[HfF₅(OH)]2- + HF = [HfF₆]2- + H₂O (aqueous); ωB97M-V/C-PCM//B3LYP-D4 with no outer waters (remark: not checked against measurements, and ωB97M-V/SMD's mean absolute error on binding constants is 8.1 log units); log K at 25 °C 11.9
InGaZnO₄ in the amorphous phase, O atom (neighbours Zn at 2.00 Å (which has 4 O), In at 2.15 Å (6 O), In at 2.16 Å (6 O), In at 2.20 Å (6 O)), defect-free, quenched sample 2; r²SCAN ΔSCF (remark: not checked against measurements; a learned potential made the glass); O 1s binding energy relative to the average for oxygen in the defect-free film -0.28 eV
bare C54-TiSi2(001), C atom (bonded to 2 C and N; one of 2 alike) of intact adsorbed benzotriazole, coverage 0.64 per nm²; r²SCAN+rVV10 (remark: the thin slab distorts; the surface is metastable, as it has a lower form); shortest C–C bond 1.39 Å; length of the longest carbon–carbon bond 1.40 Å; d(C–N) 1.39 Å; perpendicular height above the outermost heavy atom of the adsorbate-free substrate 2.6 Å
reaction Co(cyclo[CCHCHCHCH])(CO)2* → Co(CO)2* + cyclo[CCHCHCHCH]* on Co/Si-terminated CoSi(100); rev-vdW-DF2 (remark: this method missed its lab check; the barrier may be far too high, as the path may not begin at the reactant's lowest pose; only an estimate, as no saddle converged); activation energy from the adsorbed reactant 0.88 eV
CHCHCHCHCHCO* + O* -> CCHCHCHCHCO* + OH* on Rh (111); harmonic transition-state theory on rev-vdW-DF2 (remark: this method missed its lab check on barriers); log₁₀(k1/s⁻¹), forward step, per site with θ = 1 for each adsorbed reactant, T = 200 °C 0.1; log₁₀(k1/s⁻¹), forward step, per site with θ = 1 for each adsorbed reactant, T = 300 °C 2.4; log₁₀(k1/s⁻¹), forward step, per site with θ = 1 for each adsorbed reactant, T = 400 °C 4.1; log10 of the backward rate constant in site⁻¹ s⁻¹ at 300 °C and unit coverages 2.6
neutral loss of NH₂ on electron ionization of gaseous RhCl₂(NH₂) (products: RhCl₂⁺ + NH₂ + 2 e⁻); B2GP-PLYP-D3(BJ)//ωB97X-D3(BJ) (remark: not checked against measurements; a ground state's spin is unsure); minimum energy thermochemically required for the reaction at 0 K 12.38 eV
NH₂ on unpassivated, bare W(110), coverage 0.88 per nm², intact; rev-vdW-DF2 (remark: at best metastable, as a reacted form is lower in r2SCAN+rVV10); shortest adsorbate–surface N–W distance 2.17 Å
gallium zinc oxide (amorphous, 1 Ga per 1 Zn), H that isn't a hydroxyl's at an O vacancy holding one H (charge 0; with one electron trapped on metals); r2SCAN (remark: not checked against measurements; a learned potential made the glass; such forms are almost never the stable ones; some sites may ionize in a larger cell); mean ¹H A_iso over 19 sites 60 MHz; minimum isotropic ¹H hyperfine coupling constant over 19 sites 3 MHz; max. a_iso(¹H) over 19 sites 267 MHz; 1σ(A_iso) for ¹H over 19 sites 68 MHz; isotropic ¹H hyperfine coupling (mean over the 4 sites where it's bonded to 2 Ga) 91 MHz; isotropic ¹H hyperfine coupling (mean over the 9 sites where it's bonded to 1 Ga and 1 Zn) 69 MHz
fcc Cu symmetric tilt Σ5 (310)/[001] GB with Te solute, most stable site, one solute atom per 0.81 nm²; r2SCAN; nearest Cu neighbour distance from the Te solute 2.69 Å; Bader charge of the Te solute -0.09 e; site volume of the Te solute from Voronoi tessellation 15.5 Å^3
SiFCH₃* → CH₃* + SiF* step on ruthenium/silicon-terminated CsCl-type RuSi(110); harmonic transition-state theory on rev-vdW-DF2 (remark: this method missed its lab check on barriers); log10 of the forward rate constant in s⁻¹ at 200 °C 0.4; log10 of the forward rate constant in s⁻¹ at 300 °C 2.5; log10 of the forward rate constant in s⁻¹ at 400 °C 4.0; log10 of the backward rate constant in site⁻¹ s⁻¹ at 300 °C and unit coverages 8.5
insertion channel of the gas-phase SiH₂ + MoCl₄ reaction leading to Mo(SiH₂Cl)Cl₃; PBE0-D3(BJ)//ωB97X-D3(BJ) (remark: the same calculation in ωB97M-V missed its lab check on transition metals' reaction enthalpies); ΔrH(298 K) -254.7 kJ/mol
methylated amorphous SiO2 (a model of SiOCH), with 2.8 Si-CH3 and 1.4 OH per nm², reaction O-H* + SiMe3(NHSiMe3) → O-SiMe3* + SiMe3(NH2) (SiMe3(NHSiMe3) = hexamethyldisilazane), 1.45 nm² cell; rev-vdW-DF2//r²SCAN+rVV10 (remark: r2SCAN+rVV10 missed its lab check on barriers; one patch of a glass that a learned potential made; the slab may have a lower form); activation barrier from the adsorbed state 0.75 eV; ΔE‡ relative to the separated reactants -0.20 eV